According to HSE06, monoclinic Y3Cu4W8SbO32 in C2, #5 (spin-restricted) has a density of 7.29 g/cm³.

According to r2SCAN, orthorhombic LiSn2P3 in Cmc21, #36 has a density of 3.82 g/cm³ and a cohesive energy of 3.26 eV/atom.